WReTe4 (#187) was studied in DFT (r2SCAN) (remark: doubtful: it includes the strain energy of another functional's geometry), where its enthalpy of formation equals 0.06 eV/atom.

AlCo6P4 (#187) was studied in SCAN (remark: doubtful: it includes the strain energy of another functional's geometry), where its enthalpy of formation equals -0.49 eV/atom.

InCuSnBi (P3m1) was studied in DFT (r2SCAN), where its enthalpy of formation equals 0.10 eV/atom.

Within PBE+rVV10L, Ti3InN4 (#221) is found to have an enthalpy of formation of -1.07 eV/atom.

Within DFT (PBE), La2Ta2O9 (#12) is found to have an enthalpy of formation of -2.86 eV/atom.

Ga3Al2P2As3 (#44) was studied in PET-MAD-S 1.6 (machine-learned potential), where its enthalpy of formation equals -0.54 eV/atom.

PbSnP2 (#187) was studied in PET-MAD-S 1.6 (machine-learned potential), where its enthalpy of formation equals 0.19 eV/atom.

TaW3Mo3 (#8) was studied in SevenNet-0 (machine-learned potential), where its enthalpy of formation equals -0.12 eV/atom.

GeZr2TiO8 (Pmm2) was studied in MACE-MPA-0 (machine-learned potential), where its enthalpy of formation equals -2.83 eV/atom.

Within PBE+U, Sr3Nb2VO9 (#164) is found to have an enthalpy of formation of -3.17 eV/atom.

MgZnO2 (#156) (P3m1 order with 17% unlike pairs) was studied in MACE-MPA-0 (machine-learned potential), where its enthalpy of formation equals -2.15 eV/atom.

Within DFT (r2SCAN), HfZrTi2O8 (#38) (remark: doubtful: it includes the strain energy of another functional's geometry) is found to have an enthalpy of formation of -3.47 eV/atom.

Within MACE-MPA-0 (machine-learned potential), ZrRuCo5Ge6 (#35) is found to have an enthalpy of formation of -0.33 eV/atom.

Within MACE-MPA-0 (machine-learned potential), Y2PbZrO6 (#155) is found to have an enthalpy of formation of -2.89 eV/atom.

MgGeO2I2 (#25) was studied in PBE+D3(BJ), where its enthalpy of formation equals -1.40 eV/atom.

CdScS2Cl (#10) was studied in DFT (r2SCAN) (remark: doubtful: it includes the strain energy of another functional's geometry), where its enthalpy of formation equals -1.35 eV/atom.

Experiment gives MoN (phase not stated) a formation enthalpy of -70 kJ/mol. Within revPBE, MoN (P63mc) (remark: doubtful: it includes the strain energy of another functional's geometry) is found to have an enthalpy of formation of -0.03 eV/atom.

Within PET-OMAD-S (machine-learned potential), RbNaH2 (P4/mmm) is found to have an enthalpy of formation of -0.10 eV/atom.

Within DFT (PBE), PbCaTi2O6 (#121) is found to have an enthalpy of formation of -2.70 eV/atom.

W3ReS8 (#25) was studied in DFT (PBE) (remark: doubtful: it includes the strain energy of another functional's geometry), where its enthalpy of formation equals -0.65 eV/atom.

Al2Sn2O7 (#12) was studied in DFT (PBEsol) (remark: doubtful: it relaxed to a cell whose proportions differ from the given one's by over 8%), where its enthalpy of formation equals -2.06 eV/atom.

Ge5As3 (#221) was studied in DFT (PBE), where its enthalpy of formation equals 0.15 eV/atom.

Within revTPSS, TaSn3Se5Te3 (#6) (remark: doubtful: it includes the strain energy of another functional's geometry) is found to have an enthalpy of formation of -0.23 eV/atom.

Experimentally, LiCl (Fm-3m) has a formation enthalpy of -408.7 kJ/mol, or -2.1179 eV/atom (298.15 K). Within DFT (r2SCAN), B2 LiCl is found to have an enthalpy of formation of -1.77 eV/atom.